Simulation summary

Within PET-OMat-S (machine-learned potential), tetragonal Na2TlPSe4 (I-42m) is found to have a volume of 29.5 Å³/atom.